Computed values

compound & space group & functional & atomic volume [A^3/atom] \\
\hline
SrPuO4 & R-3m & MACE-MPA-0 (machine-learned potential) & 13.9 \\